Calculations on 12.3 S atoms per nm² between two hcp Ru(0001) crystals (stack given from the bottom upwards, close-packed rows aligned) with RPBE (remark: the same calculation in r2SCAN missed its lab check; an idealized interface; a small or negative work is unsure) yield a work of separation (at the weakest cut) of -0.02 J/m².
Calculations on the band of the Si-O stretch of OH bonded to Si (mixed with the motion of the slab's own bonds; the higher in wavenumber of 2 such; one mode per cell) at the reacting site before the step O-H* + SiHCl3 → O-SiHCl2* + HCl on amorphous SiO₂ slab bearing 4.1 OH per square nanometer of surface (lateral cell size 1.5 nm²) with rev-vdW-DF2 (remark: not checked against measurements; one small patch, and a learned potential made the glass) yield an infrared intensity (per cell, field normal to the surface) of 48 km/mol.
With DFT-HSE06, we obtain for H in an interstitial position in α-quartz GeO₂ (atoms exchanged with reservoirs of the pure elements) (remark: not checked against measurements) a formation energy with Fermi level in mid gap of -0.54 eV, a most stable charge with Fermi level in mid gap of 1 e, a formation energy with Fermi level at valence band top (charge +1) of -3.47 eV and a formation energy with Fermi level at valence band top (charge -1) of 6.77 eV.
With transition-state theory on r²SCAN+rVV10, we obtain for the reaction O-H* + HfCl4 → O-HfCl3* + HCl at a full inhibitor layer of bis(dimethylamino)dimethylsilane (bound by SiMe2(NMe2)2 + H* → SiC4H12N* + C2H7N; 1.7 per nm²), less one molecule per cell, on amorphous HfO₂ surface bearing 6.7 OH groups per nm² (10 Pa gas pressure, 1.19 nm² cell) (remark: not checked against measurements; from a constrained structure, not a true saddle; one patch of a glass that a learned potential made; the true top may be higher; with estimated vibrations) a log10 of the net rate per site in s⁻¹, ignoring competing reactions (150 °C) of 2.8, a log10 of the net rate per site in s⁻¹, ignoring competing reactions (250 °C) of 4.0 and a log10 of the net rate per site in s⁻¹, ignoring competing reactions (350 °C) of 4.1.